First-principles data

Calculations on NaCuI2Br6 (P-1) with HSE06 yield a calculated least direct gap of 0.57 eV, a calculated band gap with spin-orbit coupling of 0.36 eV and a calculated least direct gap with spin-orbit coupling of 0.52 eV.
Calculations on RuNiSr2O6 (No. 128) with HSE06 yield a calculated least direct gap of 0.59 eV.
With HSE06, we obtain for LuKO2 (No. 166) a calculated least direct gap of 5.45 eV, a calculated band gap with spin-orbit coupling of 5.40 eV and a calculated least direct gap with spin-orbit coupling of 5.40 eV.
Calculations on Y2Te3 (P21/m) with HSE06 yield a calculated least direct gap of 1.38 eV, a calculated band gap with spin-orbit coupling of 1.12 eV and a calculated least direct gap with spin-orbit coupling of 1.12 eV.